| formula | space group | functional | result |
|---|---|---|---|
| Be4 Hg1 Te4 | R3m | r2SCAN meta-GGA | density 5.66 g/cm³; energy above competing phases 43 meV/atom; cohesive energy 3.12 eV/atom |
| AgZn2AlTe4 | I-42m | r2SCAN meta-GGA | density 5.44 g/cm³; energy above competing phases 5 meV/atom; cohesive energy 2.81 eV/atom |
| As4 Pd1 S2 Se6 Tl2 | Cm | r2SCAN+rVV10 | density 5.66 g/cm³; energy above competing phases 34 meV/atom; cohesive energy 3.15 eV/atom |
| Au6 Sc2 Y1 | Immm | r2SCAN meta-GGA | density 13.09 g/cm³; energy above competing phases 13 meV/atom; cohesive energy 4.51 eV/atom; states at Fermi level 0.35 per eV per atom |